Computed values

With hybrid DFT (HSE06), we obtain for an O vacancy near the interface of Al2SiO5 on GaN(0001) (3.3 Å into the amorphous Al2SiO5 from interface 2, the N face, (000-1), of GaN against Al2SiO5, at a site bonded to 1 Al + 1 Si) (remark: one site in one model; one charge is only metastable; a nearby site is lower; a lower state of another sort isn't counted; includes a wider rearrangement of the stack; a lower structure may be missing; this method missed its lab check; includes rebonding) a position of the vertical +1 → +2 level above the top of the valence band of GaN of 0.34 eV, a reorganization energy in the final charge state, q = +1 → +2 of 3.16 eV and a 1D configuration coordinate offset ΔQ, charge states +2/+1 of 22.9 amu^½ Å.
Calculations on an O interstitial near where HfO2 meets the (0001) face of GaN (1.0 Å into the amorphous HfO2 from interface 1, the Ga face, (0001), of GaN against HfO2, bonded to 2 Ga + 1 N at charge +2, bonded to 1 Ga + 2 Hf at charge -2) with hybrid DFT (HSE06) (remark: one site in one model; a metastable level; its depth differs with its charge; this method missed its lab check; includes rebonding) yield a position of the vertical +2 → +1 level above the top of the valence band of GaN of 1.59 eV, a reorganization energy in the final charge state, q = +2 → +1 of 0.93 eV and a 1D configuration coordinate offset ΔQ, charge states +2/+1 of 18.0 amu^½ Å.